ωB97M-V//r2SCAN+rVV10 with a CCSD(T) cluster correction predicts that the reaction O-H* + O-SiMe2Cl* → (O)2SiMe2* + HCl (later ligand exchange; following O-H* + SiMe2Cl2 → O-SiMe2Cl* + HCl; the grafted Si is bonded to one O of the surface) on amorphous SiO2 surface with an OH density of 4.1 nm⁻² (periodic surface cell, 1.45 nm²) (remark: r2SCAN+rVV10 missed its lab check on barriers; one patch of a glass that a learned potential made) has an activation energy Ea of 1.38 eV and a reverse activation energy from the adsorbed products of 1.18 eV.